[PBE0-D3(BJ)//ωB97X-D3(BJ)] electron-impact cracking of SiH2(C2H4) gas to SiH2⁺ + C2H4 + 2e⁻ (remark: not checked against measurements): thermochemical reaction threshold ΔE(0 K) = 11.09 eV
[r2SCAN+rVV10] bare W(110), reaction W(CO)6 → W(CO)5* + CO* (dissociative adsorption), 1.13 nm² cell (remark: the saddle covers only a later part of the step): zero-point contribution to the forward activation energy, from the start of the path = -0.02 eV, ΔZPE of the transition state relative to the separated reactants = -0.12 eV
[transition-state theory on ωB97M-V//r2SCAN+rVV10] a-Si3N4 with an areal density of 4.3 per nm² for NH2 and 4.3 per nm² for NH, reaction [C11H19O2]* + Mo(CO)6 → [C11H19O2]Mo(CO)5* + CO at a full inhibitor layer of 2,2,6,6-tetramethyl-3,5-heptanedione (enol) (bound by Hthd + NH2* → C11H19O2* + NH3; 1.7 per nm²), at a gas pressure of 10 Pa, in a 1.16 nm² simulation cell (remark: not checked against measurements; its edge-sharing tetrahedra may be unusually reactive; one patch of a glass that a learned potential made; the slab has a lower form; with estimated vibrations): Arrhenius activation energy of the surface reaction starting from the adsorbed state at 250 °C = 1.96 eV, log10(k/s⁻¹) from the adsorbed state at 250 °C = -6.7, log10 of the reverse rate constant in s⁻¹ at 250 °C = 8.6, log10 of the reactive sticking probability at 250 °C = -19.4
[DFT-HSE06] wurtzite GaN with Zr on 12.5% of the cation sites and compensating vacancies on 4.17% of the cation sites, stress-free, one quasi-random Ga40Zr6N48 cell (remark: not checked against measurements): thickness coupling coefficient kt² = 5.3 %